{"formula": "ZnBe3Te4", "sg": "P-43m", "case": "substitutional I impurity at the Te site (I(Te))", "xc": "the study of a defect in HSE06 (with r²SCAN's lattice and size correction)", "defect's donor level by HSE06, below the conduction-band bottom [eV]": 0.24, "defect's acceptor level by HSE06, above the valence-band top [eV]": 2.45, "defect's deepest level by HSE06, from the nearer band edge [eV]": 0.24}
{"formula": "CaTi3O7", "sg": "Pnma", "case": "Cl on O's site", "xc": "the study of a defect in HSE06 (with r²SCAN's lattice and size correction)", "defect's donor level by HSE06, below the conduction-band bottom [eV]": 1.32, "defect's deepest level by HSE06, from the nearer band edge [eV]": 1.32}
{"formula": "cubic As4O6", "case": "substitutional Ru impurity at the As site (Ru(As))", "xc": "the study of a defect in HSE06 (with r²SCAN+rVV10's lattice and size correction)", "defect's donor level by HSE06, below the conduction-band bottom [eV]": 3.71, "defect's acceptor level by HSE06, above the valence-band top [eV]": 3.48, "defect's deepest level by HSE06, from the nearer band edge [eV]": 1.94}
{"formula": "Sc2Te3", "sg": "Fddd", "case": "interstitial Cl", "xc": "the study of a defect in HSE06 (with r²SCAN+rVV10's lattice and size correction)", "defect's donor level by HSE06, below the conduction-band bottom [eV]": 0.23, "defect's acceptor level by HSE06, above the valence-band top [eV]": 0.38, "defect's deepest level by HSE06, from the nearer band edge [eV]": 0.23}
{"formula": "Sr9Sn3O2", "sg": "P-3m1", "case": "H interstitial (H(i))", "xc": "a hydrogen-like model (on r²SCAN's band mass)", "remark": "a hydrogen-like estimate", "defect's donor level by HSE06, below the conduction-band bottom [eV]": 0.00, "defect's deepest level by HSE06, from the nearer band edge [eV]": 0.00}
{"formula": "CdAlSbSe", "sg": "R3m", "case": "substitutional Ge impurity at the Al site (Ge(Al))", "xc": "a hydrogen-like model (on r²SCAN's band mass)", "remark": "a hydrogen-like estimate", "defect's donor level by HSE06, below the conduction-band bottom [eV]": 0.02, "defect's deepest level by HSE06, from the nearer band edge [eV]": 0.02}
{"formula": "Ti7Sn3O20", "sg": "Cmmm", "case": "substitutional Mo impurity at the Sn site (Mo(Sn))", "xc": "the study of a defect in HSE06 (with r²SCAN's lattice and size correction)", "defect's donor level by HSE06, below the conduction-band bottom [eV]": 0.72, "defect's deepest level by HSE06, from the nearer band edge [eV]": 1.20}
{"formula": "Bi2Te3", "sg": "R-3m", "case": "Zr on Bi's site", "xc": "a hydrogen-like model (on r²SCAN+rVV10's band mass)", "remark": "a hydrogen-like estimate", "defect's donor level by HSE06, below the conduction-band bottom [eV]": 0.00, "defect's deepest level by HSE06, from the nearer band edge [eV]": 0.00}